Computed values

Task: estimate the r2SCAN+rVV10 result for hexagonal Tc(0001) on orthorhombic TiSi(210), coincidence cell 3.
Answer: work of separation W_sep 4.21 J/m², minimum atom–atom distance between film and substrate 2.37 Å and Φ(Tc) − Φ(TiSi) 0.257 eV